Simulation summary

alpha-quartz SiO$_{2}$, fluorine interstitial defect (F$_{i}$), C1 geometry, q = 0 by PBEsol at r²SCAN's lattice → bond length r(F–Si) in the defect centre 1.683 Å
Si(100)-(2×1), with one OH and one H on each dimer, and every OH on the same side of the row, F atom (bonded to Si of the surface; one of 3 alike) of reacted ClF3 (split into Cl (on Si) and 3 × F (on Si)), coverage 0.85 per nm² by r²SCAN+rVV10 (remark: other products may be lower) → adsorbate–surface F–Si bond length 1.62 Å, height along the surface normal, measured from the adsorbate-free slab's topmost heavy atom -1.7 Å